DFT results

When the reaction HfBr4* → Hf vacancy + HfBr4(g) at a top Hf atom (originally bonded to 6 F; already out on the surface, 6.3 Å from its lattice site) on m-HfO2(-111) fluorinated to 18.3 F per nm² (in a rebuilt form of the surface, 1.31 nm² cell) is calculated with ωB97M-V//r²SCAN+rVV10 (remark: not checked against measurements; a state may be metastable; the surface has many rebuilt forms, and lower ones may exist; the surface is metastable, as it has a lower form), the ΔE_des of the etch product is 2.37 eV.
When the reaction Al(OiPr)3* → Al vacancy + Al(OiPr)3(g) at a top Al atom (originally bonded to 6 F) on α-AlF3(01-12) at its sixfold-coordinated site (1.92 nm² cell) is calculated with rev-vdW-DF2//r²SCAN+rVV10 (remark: not checked against measurements; a state may be metastable), the ΔE_des of the etch product is 4.56 eV.
When the reaction ZrH4* → Zr vacancy + ZrH4(g) at a top Zr atom (originally bonded to 6 F) on amorphous form of ZrF4 (1.39 nm² cell) is calculated with rev-vdW-DF2//r²SCAN+rVV10 (remark: not checked against measurements; one site of one small amorphous model), the ΔE_des of the etch product is 4.08 eV.
We ran rev-vdW-DF2//r²SCAN+rVV10 on the reaction Hf(Me2amd)2* + 2 F* → Hf vacancy + HfF2(Me2amd)2(g) (Me2amd = N,N'-dimethylacetamidinate) at a top Hf atom (originally bonded to 6 F) on amorphous form of HfF4 (1.39 nm² cell) (remark: not checked against measurements; a state may be metastable; one site of one small amorphous model) and found that its ΔE_des of the etch product is 2.59 eV.
We ran RPBE//r²SCAN+rVV10 on the reaction Hf(HCOO)3* + F* → Hf vacancy + HfF(HCOO)3(g) at a top Hf atom (originally bonded to 6 F) on amorphous form of HfOF2 (1.39 nm² cell) (remark: not checked against measurements; one site of one small amorphous model) and found that its ΔE_des of the etch product is 0.78 eV.
We ran RPBE//r²SCAN+rVV10 on the reaction Ga(hfac)3* → Ga vacancy + Ga(hfac)3(g) at a top Ga atom (originally bonded to 6 F) on sixfold-coordinated site on GaF3(01-12) (2.01 nm² cell) (remark: not checked against measurements; a state may be metastable) and found that its ΔE_des of the etch product is -1.49 eV.
We ran r²SCAN+rVV10 on the reaction In(SCH3)* + 2 F* → In vacancy + InF2(SCH3)(g) at a top In atom (originally bonded to 6 F) on InF3(01-12) facet (1.17 nm² cell) (remark: not checked against measurements) and found that its ΔE_des of the etch product is 4.88 eV.
We ran r²SCAN+rVV10 on the reaction LaCl3(CO)2* + 3 H* (on O) → La vacancy holding 3 H + LaCl3(CO)2(g) at a top La atom (originally bonded to 6 O) on La2O3(0001) (hexagonal, bare surface) (1.20 nm² cell) (remark: not checked against measurements; a state may be metastable; the last uptake includes an O atom's return to its site) and found that its ΔE_des of the etch product is 4.64 eV.
We ran rev-vdW-DF2//r²SCAN+rVV10 on the reaction Zr(C2H5)4* → Zr vacancy + Zr(C2H5)4(g) at a top Zr atom (originally bonded to 6 F) on beta-ZrF4 (-111) (1.80 nm² cell) (remark: not checked against measurements) and found that its ΔE_des of the etch product is 1.19 eV.
When the reaction Mg(CH3COO)2* → Mg vacancy + Mg(CH3COO)2(g) at a top Mg atom (originally bonded to 5 F) on MgF2(110) (1.58 nm² cell) is calculated with r²SCAN+rVV10 (remark: not checked against measurements; a state may be metastable), the ΔE_des of the etch product is 5.64 eV.
We ran RPBE//r²SCAN+rVV10 on the reaction Mn(THF)* + 2 Cl* → Mn vacancy + MnCl2(THF)(g) at a top Mn atom (originally bonded to 5 Cl) on MnCl2(10-14) facet (1.58 nm² cell) (remark: not checked against measurements) and found that its ΔE_des of the etch product is 0.80 eV.
We ran ωB97M-V//r²SCAN+rVV10 on the reaction Zn(N2H4)* + 2 F* → Zn vacancy + ZnF2(N2H4)(g) at a top Zn atom (originally bonded to 5 F) on ZnF2(110) facet (1.65 nm² cell) (remark: not checked against measurements) and found that its ΔE_des of the etch product is 5.06 eV.